Q: What does r2SCAN on HSE06 geometries give for Cuᵢ–Ge_Si in diamond cubic Si (space group Fd-3m) (charge 0, spin 1/2, about C2v symmetry, nucleus: Si with 4 Si at 2.36 Å, 4.71 Å from the atom with the most spin, mean of 2 alike) (remark: probably depends on the cell's size; the isotropic part lacks core polarization)?
A: The isotropic HFCC of ²⁹Si is -25.9 MHz and the anisotropic ²⁹Si hyperfine constant b (A∥ = a + 2b) is -0.43 MHz.

Task: estimate the r2SCAN on HSE06 geometries result for the point defect Co_Si in zinc blende SiC (3C polytype, charge -1, spin 2, about D2d symmetry, nucleus: Si with 4 C at 1.85 to 1.89 Å, 3.08 Å from the atom with the most spin, mean of 8 alike) (remark: the isotropic part lacks core polarization).
Answer: isotropic HFCC of ²⁹Si -1.01 MHz and anisotropic ²⁹Si hyperfine constant b (A∥ = a + 2b) -0.42 MHz